Computed values

The reaction O-H* + IMe → O* and (IMe·H)* (IMe = 1,3-dimethylimidazol-2-ylidene) on amorphous SiO2 surface with an OH density of 4.1 nm⁻² (1.45 nm² periodic slab, gas held at 10 Pa) was studied in transition-state theory on ωB97M-V//r²SCAN+rVV10 (remark: r2SCAN+rVV10 missed its lab check on sticking probabilities; no saddle was found; one patch of a glass that a learned potential made; the reference surface relaxed to a lower form; the slab has a lower form), where its lg(rf / s⁻¹) per site, reverse reaction excluded, T = 250 °C equals 4.4.